Calculated properties

MVS run on Co5Pd (P-3m1), at 15 GPa finished: net magnetic moment μ = 1.58 μ_B/atom
r2SCAN+rVV10 run on Zn₆CuMn (P4/mmm, no. 123), ε_biax = -1% in the (001) plane finished: net magnetic moment μ = 0.43 μ_B/atom
vdW-DF-C09 run on AgNi₂Pt₃ (P4/mmm, no. 123) finished: net magnetic moment μ = 0.30 μ_B/atom
r²SCAN run on NiMnF₆ (R-3, no. 148) finished: net magnetic moment μ = 0.62 μ_B/atom [measured: saturation moment per atom = 0.569 μB (LiSbF6 type, 4.2 K, magnetization vs 1/H)]
r2SCAN+rVV10 run on Pd₄Mn₄Ge (I4/mmm, no. 139) (remark: not the ground state) finished: net magnetic moment μ = 1.92 μ_B/atom
HSE run on Fe₂Mn₄Si₃Ge₃ (Imm2, no. 44) finished: net magnetic moment μ = 1.52 μ_B/atom
PBEsol+U+SOC run on OsFeSrO₆ (P312, no. 149) (remark: doubtful) finished: net magnetic moment μ = 0.14 μ_B/atom
r2SCAN+rVV10 run on full-Heusler InCo₂Cr finished: net magnetic moment μ = 0.86 μ_B/atom [measured: saturation moment per atom = 0.295 μB (at 4.2 or 5 K)]